Crystal & Case & Method & Remark & Log10 of the reverse rate constant in s⁻¹ (250 °C) \\
\hline
clean (100) surface of TiN & reaction Ru(tmm)(CO)3 → Ru(tmm)(CO)2* + CO* (Ru(tmm)(CO)3 = tricarbonyl(trimethylenemethane)ruthenium) at a full inhibitor layer of 1,3-dimethylimidazol-2-ylidene (bound by IMe → C5H7N2* + ½ H2; 3.4 per nm²), A = 1.78 nm², P = 10 Pa & transition-state theory on r²SCAN+rVV10 & not checked against measurements; a product has no bond to the surface, and might desorb; an unconfirmed saddle; its electronic state is in doubt; with estimated vibrations & 6.0 \\